DFT results

compound; space group; system; functional; remark; result
Sn3CdMg2O6; Cm, no. 8; +6.75% [100]/[010] shear strain; MACE-MPA-0+D3(BJ) (machine-learned potential); -; "energy relative to the unstrained cell 2.214 meV/atom; shear stress 0.599 GPa"
InVHf2; P4/mmm, no. 123; +0.5% (001) biaxial strain; MACE-MPA-0 (machine-learned potential); -; "energy relative to the unstrained cell 0.442 meV/atom; mean in-plane stress, positive in tension 0.710 GPa"
GaB4AsSb4; Cm, no. 8; -1.2% (001) biaxial strain; r2SCAN meta-GGA; -; "energy relative to the unstrained cell 3.735 meV/atom; mean in-plane stress, positive in tension -2.615 GPa"
KBe2F5; C2; +1% uniaxial strain along [001]; r2SCAN meta-GGA; -; "energy relative to the unstrained cell -0.064 meV/atom; uniaxial stress, positive in tension 0.233 GPa"
hexagonal iron germanide; -; +2.4% [11-20] uniaxial strain, lateral dimensions fixed; MACE-MPA-0 (machine-learned potential); -; "energy relative to the unstrained cell 6.169 meV/atom; uniaxial stress, positive in tension 5.532 GPa"
Bi3Ba4LiO12; Im-3m, no. 229; -2% uniaxial deformation along [111]; r2SCAN meta-GGA; -; "energy relative to the unstrained cell 3.251 meV/atom; uniaxial stress, positive in tension -3.242 GPa"
Zn7Pt; Fm-3m, no. 225; +1.5% biaxial strain in (110), no Poisson relaxation; WC; doubtful; energy relative to the unstrained cell 4.489 meV/atom
V5Te4; I4/m, no. 87; +2.25% [001]/[110] shear strain; PET-OMat-S (machine-learned potential); -; "energy relative to the unstrained cell -4.053 meV/atom; shear stress 0.769 GPa"
Ga5Cu2Ti; I4/mmm, no. 139; -0.5% (001) biaxial strain; PET-OMAD-S (machine-learned potential); -; "energy relative to the unstrained cell 0.259 meV/atom; mean in-plane stress, positive in tension -0.555 GPa"
Au2Pt9Mn; P4/mmm, no. 123; +0.75% (100) biaxial strain; MACE-MPA-0 (machine-learned potential); -; "energy relative to the unstrained cell 0.955 meV/atom; mean in-plane stress, positive in tension 1.262 GPa"
In2Au; Pnma, no. 62; -2% (001) biaxial strain; DFT (PBEsol); doubtful; energy relative to the unstrained cell 6.159 meV/atom
IrSn2; Fm-3m; -0.75% biaxial strain in the (110) plane; PET-MAD-S 1.6 (machine-learned potential); -; "energy relative to the unstrained cell 1.104 meV/atom; mean in-plane stress, positive in tension -1.116 GPa"